- Ba3In2N4 in No. 15, compare: mixture: LDA against the same mixture relaxed again LDA decomposition energy (compound minus competing-phase mixture) 248 meV per atom
- TlScO3 in No. 73, compare: mixture: LDA against the same mixture relaxed again LDA decomposition energy (compound minus competing-phase mixture) 71 meV per atom
- TiV2ZnC2 in No. 194, compare: mixture: LDA against the same mixture relaxed again LDA decomposition energy (compound minus competing-phase mixture) 11 meV per atom
- MgNi2Ga in Fm-3m, compare: mixture: LDA against the same mixture relaxed again LDA decomposition energy (compound minus competing-phase mixture) 42 meV per atom
- Lu6PtGe2Si8 in No. 25, compare: mixture: LDA against the same mixture relaxed again LDA decomposition energy (compound minus competing-phase mixture) 20 meV per atom
- ScHf3P4 in Pm-3m, compare: mixture: LDA against the same mixture relaxed again LDA decomposition energy (compound minus competing-phase mixture) 37 meV per atom
- Ca3MgSe4 in No. 221, compare: mixture: LDA against the same mixture relaxed again LDA decomposition energy (compound minus competing-phase mixture) 38 meV per atom
- Ba3Cu4Si2 in Cmmm, compare: mixture: LDA against the same mixture relaxed again LDA decomposition energy (compound minus competing-phase mixture) 132 meV per atom
- chalcopyrite AuInTe2, compare: mixture: LDA against the same mixture relaxed again LDA decomposition energy (compound minus competing-phase mixture) 19 meV per atom
- Heusler Fe2TiAl, compare: mixture: LDA against the same mixture relaxed again LDA decomposition energy (compound minus competing-phase mixture) -173 meV per atom
- NbZnAl2 in No. 123, compare: mixture: LDA against the same mixture relaxed again LDA decomposition energy (compound minus competing-phase mixture) 65 meV per atom
- Zn47Cr15Zr2N64 in No. 8, compare: mixture: LDA against the same mixture relaxed again LDA decomposition energy (compound minus competing-phase mixture) 22 meV per atom